DFT results

a NiAl bicrystal (CsCl structure type) with Ni atoms replaced by Mn at its Σ9 (221)[1-10] symmetric tilt boundary (solute coverage 1.35 atoms/nm²) was studied in PBEsol (remark: a lower structure may exist), where its magnetic moment of the Mn solute equals 2.52 μB.

Within LDA, Mn at the Σ9 (221)[1-10] symmetric tilt grain boundary in fcc Rh (replacing Rh, 4.62 solute atoms per nm²) is found to have a magnetic moment of the Mn solute of 2.75 μB.